DFT results

hybrid DFT (HSE06) run on MoN (space group P63/mmc), (11-20) biaxial strain, ε = -2.4% finished: computed Eg = 0.00 eV [lab value: unstrained MoN (hexagonal, ordered, P63mc): band gap 0 eV (a metal, no gap)]
hybrid DFT (HSE06) run on GaB3N4 (space group Pm) finished: softest optical mode frequency at q = 0 (negative if unstable) = 207.4 cm^-1